Calculated properties

180° ferroelectric domain wall parallel to (010) in the polar orthorhombic (Pca2_1) phase of ZrO2, with the tetragonal pattern kept and the polar layers in register
functional: HSE06 on r²SCAN+rVV10 geometries
remark: not checked against measurements
calculated electronic band gap (of a single domain, on the supercell's k-mesh): 5.53 eV
calculated electronic band gap (with the walls, on the supercell's k-mesh): 5.49 eV
valence-band edge shift with respect to the single domain: 0.08 eV
CBM relative to the single-domain CBM: 0.04 eV